Crystal; Case; Functional; Remark; Result
CH3Cl adsorbed on Al-terminated theta-CuAl2(001); -; detailed balance with unit sticking on r2SCAN+rVV10//rev-vdW-DF2; the same calculation in rev-vdW-DF2 missed its lab check on binding energies; "log10 of the desorption rate constant in s⁻¹ at 200 °C 11.3; log10 of the desorption rate constant in s⁻¹ at 300 °C 11.8; log10 of the desorption rate constant in s⁻¹ at 400 °C 12.0"
gaseous Ti(NEtMe)4; name: tetrakis(ethylmethylamido)titanium; binary-encounter-Bethe (BEB) theory on Hartree-Fock orbitals with an ωB97M-V threshold; "not checked against measurements; Hartree-Fock's electronic state may differ from DFT's"; "⟨σ_ion v⟩ for Maxwellian electrons at kT_e = 2 eV 1.7e-15 m³/s; ⟨σ_ion v⟩ for Maxwellian electrons at kT_e = 3 eV 1.1e-14 m³/s; ⟨σ_ion v⟩ for Maxwellian electrons at kT_e = 5 eV 6e-14 m³/s; ⟨σ_ion v⟩ for Maxwellian electrons at kT_e = 10 eV 3.1e-13 m³/s"
F_ad on the (111) face of Ir; the most weakly bound atom of an adsorbed layer of 5.2 F atoms/nm² (3 per cell), with the others left on the surface, most stable site; rev-vdW-DF2; metastable, as a structure with another adatom moved lies lower; "maximum host-atom displacement induced by all F atoms in the cell 0.06 angstrom; host-lattice strain energy per cell due to all F atoms 0.13 eV"
the aqueous oxidation of the Si-Si bond of Si(BH3⁻)(SiH3)(OH)-SiH3 (a cluster model of silicon with boron) by HO2⁻; 3 further explicit waters, etchant at 1 mol/L, multistep oxidation; DLPNO-CCSD(T)/CBS//B3LYP-D4 plus ωB97M-V/SMD solvation; "this method missed its lab check; continuum solvation is poor at so high a charge"; "free energy of the pre-reaction complex with respect to the isolated reactants at 25 °C 15.1 kJ/mol; ΔG of TS1 for Si-O bond formation at 25 °C with respect to the separate reactants 42.9 kJ/mol; Gibbs free energy of the intermediate (bond intact) relative to the separated reactants at 25 °C 37.5 kJ/mol; free energy of the second transition state (formation of the Si-O bond with cleavage of the Si-Si and O-O bonds) with respect to the isolated reactants at 25 °C 53.5 kJ/mol; Gibbs energy ΔG of the post-reactive complex relative to the reactants at infinite separation (25 °C) -515.5 kJ/mol"